Simulation summary

MACE-MPA-0 (machine-learned potential) run on YScAl4N6 in Cm finished: formation enthalpy = -1.3 eV/atom
RPBE run on Rb4Ca3CdCl12 in Im-3m (remark: doubtful: it includes the strain energy of another functional's geometry) finished: formation enthalpy = -2.2 eV/atom